{"formula": "abstraction reaction RhH(CO)4 + O → Rh(CO)4 + OH in the gas phase", "xc": "CCSD(T)//ωB97X-D3(BJ)", "remark": "the same calculation in ωB97M-V missed its lab check on transition metals' reaction enthalpies", "enthalpy of reaction at 298 K [kJ/mol]": -132.3}
{"formula": "the gas-phase silylation MoO2(acac)2 + SiH2Cl2 → MoO2(SiHCl2)(acac) + Hacac", "case": "Hacac: acetylacetone (enol), acac: acetylacetonate", "xc": "PW6B95-D3(BJ)//ωB97X-D3(BJ)", "remark": "not checked against measurements; a species has a lower, rearranged form", "enthalpy of reaction at 298 K [kJ/mol]": 79.8}
{"formula": "protolytic ligand exchange Nb(N(CH3)2)5 + N2H4 → Nb(N(CH3)2)4(NH2NH) + HN(CH3)2 in the gas phase", "xc": "PBE0-D3(BJ)//ωB97X-D3(BJ)", "remark": "the same calculation in ωB97M-V missed its lab check on transition metals' reaction enthalpies", "enthalpy of reaction at 298 K [kJ/mol]": -20.5}
{"formula": "protonolysis reaction GaF3(g) + CH3CH2OH(g) → Ga(CH3CH2O)F2(g) + HF(g)", "xc": "ωB97M-V//ωB97X-D3(BJ)", "enthalpy of reaction at 298 K [kJ/mol]": 15.1, "reaction Gibbs free energy (T = 100 °C, p = 1 bar) [kJ/mol]": 19.5, "reaction Gibbs free energy (T = 200 °C, p = 1 bar) [kJ/mol]": 21.3, "reaction Gibbs free energy (T = 300 °C, p = 1 bar) [kJ/mol]": 23.0, "reaction Gibbs free energy (T = 400 °C, p = 1 bar) [kJ/mol]": 24.7}
{"formula": "the gas-phase protolysis Si(OCH3)4 + CH3CH2OH → Si(OCH2CH3)(OCH3)3 + CH3OH", "xc": "PW6B95-D3(BJ)//ωB97X-D3(BJ)", "enthalpy of reaction at 298 K [kJ/mol]": -2.1}
{"formula": "the gas-phase ligand exchange AlHCl2 + AlH3 → AlH2Cl + AlH2Cl", "xc": "PW6B95-D3(BJ)//ωB97X-D3(BJ)", "remark": "not checked against measurements", "enthalpy of reaction at 298 K [kJ/mol]": -6.5}
{"formula": "the gas-phase ligand exchange MoH3Cl2 + BH3 → MoH4Cl + BH2Cl", "xc": "PBE0-D3(BJ)//ωB97X-D3(BJ)", "remark": "not checked against measurements", "enthalpy of reaction at 298 K [kJ/mol]": 52.5}
{"formula": "Nb((CH3)3CN)(N(CH3)2)3 + CH3OH → Nb((CH3)3CNH)(N(CH3)2)3(CH3O) addition channel in the gas phase", "xc": "ωB97M-V//ωB97X-D3(BJ)", "remark": "not checked against measurements", "enthalpy of reaction at 298 K [kJ/mol]": -76.9, "reaction Gibbs free energy (T = 100 °C, p = 1 bar) [kJ/mol]": -15.2, "reaction Gibbs free energy (T = 200 °C, p = 1 bar) [kJ/mol]": 1.6, "reaction Gibbs free energy (T = 300 °C, p = 1 bar) [kJ/mol]": 18.3, "reaction Gibbs free energy (T = 400 °C, p = 1 bar) [kJ/mol]": 34.9}
{"formula": "gas-phase reaction of RuH2(PF3)3 with SiH2Cl2 giving the oxidative-addition product RuH2(SiH2Cl)Cl(PF3)3", "xc": "ωB97M-V//ωB97X-D3(BJ)", "remark": "this method missed its lab check on transition metals' reaction enthalpies; an atom bridges the metal and another atom in the product", "enthalpy of reaction at 298 K [kJ/mol]": -71.8, "reaction Gibbs free energy (T = 100 °C, p = 1 bar) [kJ/mol]": 1.2, "reaction Gibbs free energy (T = 200 °C, p = 1 bar) [kJ/mol]": 21.8, "reaction Gibbs free energy (T = 300 °C, p = 1 bar) [kJ/mol]": 42.3, "reaction Gibbs free energy (T = 400 °C, p = 1 bar) [kJ/mol]": 62.8}
{"formula": "gas-phase reaction Mo(MeCp)(CO)2(NO) + Si(NH2)4 → Mo(NHSi(NH2)3)(CO)2(NO) + MeCpH", "case": "second reactant: a molecular model of an amino group; surface modeled: silicon nitride; MeCpH: 1-methylcyclopentadiene", "xc": "ωB97M-V//ωB97X-D3(BJ)", "remark": "not checked against measurements; the new group bends back onto the metal, which a surface may not allow", "enthalpy of reaction at 298 K [kJ/mol]": 108.1, "reaction Gibbs free energy (T = 100 °C, p = 1 bar) [kJ/mol]": 102.1, "reaction Gibbs free energy (T = 200 °C, p = 1 bar) [kJ/mol]": 101.2, "reaction Gibbs free energy (T = 300 °C, p = 1 bar) [kJ/mol]": 100.4, "reaction Gibbs free energy (T = 400 °C, p = 1 bar) [kJ/mol]": 99.8}
{"formula": "gas-phase protolysis MoHCp(CO)3 + HCOOH → MoH(HCOO)(CO)3 + CpH", "xc": "ωB97M-V//ωB97X-D3(BJ) (ωB97X-V for some structures)", "remark": "this method missed its lab check on transition metals' reaction enthalpies", "enthalpy of reaction at 298 K [kJ/mol]": 129.1, "reaction Gibbs free energy (T = 100 °C, p = 1 bar) [kJ/mol]": 122.0, "reaction Gibbs free energy (T = 200 °C, p = 1 bar) [kJ/mol]": 120.1, "reaction Gibbs free energy (T = 300 °C, p = 1 bar) [kJ/mol]": 118.3, "reaction Gibbs free energy (T = 400 °C, p = 1 bar) [kJ/mol]": 116.5}
{"formula": "exchange reaction MoBr4(g) + SiH2Cl2(g) → MoHBr3(g) + SiHBrCl2(g)", "xc": "ωB97M-V//ωB97X-D3(BJ)", "remark": "not checked against measurements", "enthalpy of reaction at 298 K [kJ/mol]": 22.0, "reaction Gibbs free energy (T = 100 °C, p = 1 bar) [kJ/mol]": 12.5, "reaction Gibbs free energy (T = 200 °C, p = 1 bar) [kJ/mol]": 9.2, "reaction Gibbs free energy (T = 300 °C, p = 1 bar) [kJ/mol]": 5.7, "reaction Gibbs free energy (T = 400 °C, p = 1 bar) [kJ/mol]": 2.1}
{"formula": "the gas-phase protolysis MoHCp(CO)3 + HCl → MoHCl(CO)3 + CpH", "xc": "PW6B95-D3(BJ)//ωB97X-D3(BJ)", "remark": "the same calculation in ωB97M-V missed its lab check on transition metals' reaction enthalpies", "enthalpy of reaction at 298 K [kJ/mol]": 137.5}
{"formula": "the gas-phase oxidative addition Rh(Me-amd)(CO)2 + N2H4 → Rh(Me-amd)(NH2)2(CO)2", "case": "Me-amd: N,N'-dimethylacetamidinate", "xc": "PW6B95-D3(BJ)//ωB97X-D3(BJ)", "remark": "the same calculation in ωB97M-V missed its lab check on transition metals' reaction enthalpies", "enthalpy of reaction at 298 K [kJ/mol]": 23.2}
{"formula": "protonolysis reaction BBrF2(g) + HF(g) → BF3(g) + HBr(g)", "xc": "CCSD(T)//ωB97X-D3(BJ)", "enthalpy of reaction at 298 K [kJ/mol]": -78.5}
{"formula": "gas-phase ligand exchange Ir(EtCp)(CO)2 + AlH3 → IrH(CO)2 + AlH2(EtCp)", "xc": "PW6B95-D3(BJ)//ωB97X-D3(BJ)", "remark": "not checked against measurements", "enthalpy of reaction at 298 K [kJ/mol]": 102.8}
{"formula": "gas-phase reaction CH2CNCCH → CH2CN + CHC", "xc": "CCSD(T)//PBE0-D3(BJ)", "remark": "not checked against measurements", "reaction enthalpy at 298 K [kJ/mol]": 338.4}
{"formula": "addition reaction Mo((CH3)3CN)2(N(CH3)2)2 + SiH4 → Mo((CH3)3CNH)((CH3)3CN)(N(CH3)2)2(SiH3) in the gas phase", "xc": "ωB97M-V//ωB97X-D3(BJ)", "remark": "not checked against measurements", "enthalpy of reaction at 298 K [kJ/mol]": 25.0, "reaction Gibbs free energy (T = 100 °C, p = 1 bar) [kJ/mol]": 90.2, "reaction Gibbs free energy (T = 200 °C, p = 1 bar) [kJ/mol]": 106.6, "reaction Gibbs free energy (T = 300 °C, p = 1 bar) [kJ/mol]": 122.7, "reaction Gibbs free energy (T = 400 °C, p = 1 bar) [kJ/mol]": 138.3}
{"formula": "exchange reaction SiCl(CH2CH3)2(CH3)(g) + Zn(C2H5)2(g) → SiCl(CH2CH3)3(g) + Zn(C2H5)(CH3)(g)", "xc": "PBE0-D3(BJ)//ωB97X-D3(BJ)", "remark": "not checked against measurements", "enthalpy of reaction at 298 K [kJ/mol]": -10.5}
{"formula": "protonolysis reaction GeCl4(g) + H2O2(g) → GeCl3OOH(g) + HCl(g)", "xc": "PW6B95-D3(BJ)//ωB97X-D3(BJ)", "enthalpy of reaction at 298 K [kJ/mol]": 32.7}
{"formula": "exchange reaction TiH2I2(g) + AlH3(g) → TiH3I(g) + AlH2I(g)", "xc": "ωB97M-V//ωB97X-D3(BJ)", "remark": "not checked against measurements", "enthalpy of reaction at 298 K [kJ/mol]": 36.7, "reaction Gibbs free energy (T = 100 °C, p = 1 bar) [kJ/mol]": 32.2, "reaction Gibbs free energy (T = 200 °C, p = 1 bar) [kJ/mol]": 30.5, "reaction Gibbs free energy (T = 300 °C, p = 1 bar) [kJ/mol]": 28.6, "reaction Gibbs free energy (T = 400 °C, p = 1 bar) [kJ/mol]": 26.8}
{"formula": "exchange reaction HfH2(CH3O)2(g) + BH3(g) → HfH3(CH3O)(g) + BH2OCH3(g)", "xc": "PBE0-D3(BJ)//ωB97X-D3(BJ)", "remark": "not checked against measurements", "enthalpy of reaction at 298 K [kJ/mol]": 46.2}
{"formula": "addition channel of the gas-phase CrO2Cl2 + NH3 reaction leading to CrO(NH2)(OH)Cl2", "xc": "PW6B95-D3(BJ)//ωB97X-D3(BJ)", "remark": "not checked against measurements; spin-contaminated; hybrids probably favor this open-shell state too much", "enthalpy of reaction at 298 K [kJ/mol]": 25.4}
{"formula": "abstraction reaction AlH(CH3)2 + F → Al(CH3)2 + HF in the gas phase", "xc": "CCSD(T)//ωB97X-D3(BJ)", "enthalpy of reaction at 298 K [kJ/mol]": -208.5}
{"formula": "the gas-phase insertion ScBr3 + SiF2 → Sc(SiBrF2)Br2", "xc": "PBE0-D3(BJ)//ωB97X-D3(BJ)", "remark": "the same calculation in ωB97M-V missed its lab check on transition metals' reaction enthalpies; a species has a lower isomer; the bond is only partly broken in the product", "enthalpy of reaction at 298 K [kJ/mol]": -90.7}
{"formula": "the gas-phase protolysis Ti(N(CH3)2)4 + (CH3)2NNH2 → Ti(CH3N(CH3)NH)(N(CH3)2)3 + HN(CH3)2", "xc": "ωB97M-V//ωB97X-D3(BJ)", "remark": "this method missed its lab check on transition metals' reaction enthalpies", "enthalpy of reaction at 298 K [kJ/mol]": -24.8, "reaction Gibbs free energy (T = 100 °C, p = 1 bar) [kJ/mol]": -20.2, "reaction Gibbs free energy (T = 200 °C, p = 1 bar) [kJ/mol]": -19.5, "reaction Gibbs free energy (T = 300 °C, p = 1 bar) [kJ/mol]": -18.8, "reaction Gibbs free energy (T = 400 °C, p = 1 bar) [kJ/mol]": -18.2}
{"formula": "exchange reaction RhF6(g) + GeH4(g) → RhHF5(g) + GeH3F(g)", "xc": "PW6B95-D3(BJ)//ωB97X-D3(BJ)", "remark": "not checked against measurements; a species has a lower, rearranged form", "enthalpy of reaction at 298 K [kJ/mol]": -114.8}
{"formula": "gas-phase oxidative addition NbHCp2 + SiH4 → NbH2(SiH3)Cp2", "xc": "ωB97M-V//ωB97X-D3(BJ)", "remark": "this method missed its lab check on transition metals' reaction enthalpies", "enthalpy of reaction at 298 K [kJ/mol]": -114.3, "reaction Gibbs free energy (T = 100 °C, p = 1 bar) [kJ/mol]": -48.4, "reaction Gibbs free energy (T = 200 °C, p = 1 bar) [kJ/mol]": -31.0, "reaction Gibbs free energy (T = 300 °C, p = 1 bar) [kJ/mol]": -13.8, "reaction Gibbs free energy (T = 400 °C, p = 1 bar) [kJ/mol]": 3.1}
{"formula": "gas-phase oxygen transfer Rh(EtCp) + N2O → RhO(EtCp) + N2", "xc": "PW6B95-D3(BJ)//ωB97X-D3(BJ)", "remark": "the same calculation in ωB97M-V missed its lab check on transition metals' reaction enthalpies", "enthalpy of reaction at 298 K [kJ/mol]": -254.6}
{"formula": "protonolysis reaction Nb(OH)F4(g) + H2O(g) → Nb(OH)2F3(g) + HF(g)", "xc": "ωB97M-V//ωB97X-D3(BJ)", "remark": "this method missed its lab check on transition metals' reaction enthalpies", "enthalpy of reaction at 298 K [kJ/mol]": 30.3, "reaction Gibbs free energy (T = 100 °C, p = 1 bar) [kJ/mol]": 32.4, "reaction Gibbs free energy (T = 200 °C, p = 1 bar) [kJ/mol]": 32.7, "reaction Gibbs free energy (T = 300 °C, p = 1 bar) [kJ/mol]": 32.9, "reaction Gibbs free energy (T = 400 °C, p = 1 bar) [kJ/mol]": 32.9}
{"formula": "insertion HfF4(g) + SiHCl(g) → Hf(SiHClF)F3(g)", "xc": "ωB97M-V//ωB97X-D3(BJ)", "remark": "this method missed its lab check on transition metals' reaction enthalpies; an atom bridges the metal and another atom in the product", "enthalpy of reaction at 298 K [kJ/mol]": -92.9, "reaction Gibbs free energy (T = 100 °C, p = 1 bar) [kJ/mol]": -37.9, "reaction Gibbs free energy (T = 200 °C, p = 1 bar) [kJ/mol]": -22.5, "reaction Gibbs free energy (T = 300 °C, p = 1 bar) [kJ/mol]": -7.1, "reaction Gibbs free energy (T = 400 °C, p = 1 bar) [kJ/mol]": 8.3}
{"formula": "gas-phase reaction Ru(EtCp)(dmpd) + Si(NH2)4 → Ru(dmpd)(NH2) + Si(NH2)3(cyclo[C(CH2CH3)CHCHCHCH])", "case": "second reactant: a molecular model of an amino group; surface modeled: silicon nitride; dmpd: 2,4-dimethylpentadienyl", "xc": "PW6B95-D3(BJ)//ωB97X-D3(BJ)", "remark": "not checked against measurements", "enthalpy of reaction at 298 K [kJ/mol]": 307.8}